{"formula": "LaO₂TeY", "sg": "I4mm", "xc": "r2SCAN", "hole eff. mass (directional harmonic avg.) [m_0]": 0.500}